DFT results

crystal & symmetry & system & functional & remark & average electron effective mass [m_0] & measured \\
\hline
orthorhombic ordered CsCaAs$_{0.25}$P$_{0.25}$Sb$_{0.5}$ & Aem2, No. 39 & at p = 3 GPa & PBEsol & - & 0.44 & - \\
tetragonal Ba$_4$Hf$_3$O$_{10}$ & I4/mmm, No. 139 & - & LAK & - & 1.26 & - \\
tetragonal Na$_2$LiPSe$_4$ & I$\bar{4}$, No. 82 & - & WC & - & 0.83 & - \\
MgZn5STe3Se2 & Pm & - & GLLB-SC & - & 0.14 & - \\
tetragonal AlGaS$_2$Te & P4$_3$, No. 78 & - & r2SCAN & doubtful & 0.54 & - \\
rhombohedral ordered RuSi$_{0.75}$Ge$_{0.25}$ & R3, No. 146 & - & r2SCAN & doubtful: the gap is so narrow that the bands may be inverted & 1.15 & - \\
rhombohedral cadmium metagermanate & R$\bar{3}$c, No. 167 & - & PBEsol & - & 0.18 & - \\
C14H14Cl2HgN2O & P-1 & - & rVV10 & - & 2.70 & - \\
COTe & R3m & - & HSE06+D3 & - & 1.14 & - \\
orthorhombic KAg$_3$ZrSe$_2$S$_2$ & Cmm2, No. 35 & under biaxial strain of +3% in the (001) plane, other dimensions fixed & AM05 & - & 0.32 & - \\
scheelite lutetium vanadate & - & -0.8% biaxial strain parallel to (001) & PBEsol & - & 2.06 & - \\
orthorhombic KLaZr$_2$O$_6$ & Amm2, No. 38 & - & PBEsol & doubtful & 0.70 & - \\
Cs2MgSnS4 & I-42m & - & WC & - & 0.40 & - \\
face-centered cubic argon & - & at p = 1.5 GPa & LDA & - & 0.52 & Ar (solid, Fm-3m) at ambient pressure: electron mass = 0.5 m_e (from Wannier series of Xe impurity, impurity exciton spectra) \\
tetragonal CuGa$_2$AsSe$_2$ & I$\bar{4}$m2, No. 119 & - & EV93 & doubtful: the gap is so narrow that the bands may be inverted & 0.05 & - \\
InGa5P2As4 & Pm & +2.4% biaxial strain in the (001) plane, other dimensions held & r2SCAN & - & 0.05 & - \\